First-principles data

Within DFT (r2SCAN), potassium impurity atoms dissolved in cubic AuAl$_{2}$ [Fm$\bar{3}$m] (rich limits set by the pure elements or spontaneous vacancies, ignoring other compounds) (remark: this method missed its lab check; may not be converged with the cell's size; this route is in doubt) is found to have an equilibrium activation energy of diffusion by Al vacancies, from its most stable site (Au-rich) of 1.01 eV and an equilibrium activation energy of diffusion by Al vacancies, from its most stable site (Al-rich) of 1.74 eV. Dissolved Ga in RhAl [Pm-3m] (rich limits set by the pure elements or spontaneous vacancies, ignoring other compounds) was studied in RPBE on r2SCAN geometries (remark: the same calculation in r2SCAN missed its lab check), where its equilibrium activation energy of diffusion by Al vacancies, from its most stable site (Rh-rich) equals 1.84 eV and its equilibrium activation energy of diffusion by Al vacancies, from its most stable site (Al-rich) equals 3.43 eV. Dissolved Fe in PtAl2 [Fm-3m] (rich limits set by the pure elements or spontaneous vacancies, ignoring other compounds) was studied in RPBE on r2SCAN geometries (remark: the same calculation in r2SCAN missed its lab check), where its equilibrium activation energy of diffusion by Al vacancies, from its most stable site (Pt-rich) equals 1.67 eV and its equilibrium activation energy of diffusion by Al vacancies, from its most stable site (Al-rich) equals 4.63 eV.